{"compound": "diamond cubic Si", "space_group": "Fd-3m", "system": "S on Si's site next to interstitial Ni, charge 0, atom: Ni with 1 S at 2.17 Å and 5 Si at 2.29 to 2.60 Å, part of the defect", "method": "PBEsol ΔSCF on r2SCAN geometries", "remark": "such values missed their lab check, which had only other elements; one k-point can split like atoms by about 0.3 eV", "core-level Ni 2p binding-energy shift (relative to interstitial Ni at charge 0) [eV]": 0.27}